Simulation summary

Crystal, Space group, Case, Method, E_vac − E_CBM [eV], measured
WMoS₄, Pmmn, "two-dimensional structure, layer count 2", HSEsol, 3.98, -
1T-tin disulfide, -, "two-dimensional structure, layer count 4", HSE06@PBE, 4.94, "SnS2 (P-3m1): electron affinity = 4.16 eV (single crystal, 300 K, slight surface contamination, possible band bending, XPS and IPES)"
cadmium metastannate, Pnma, "(001) face, 5.5 Å thin film", PBE, 5.37, -
InGaAs₂, R3m, "(112̄0) face, 4.2 Å thin film", PBE, 3.66, -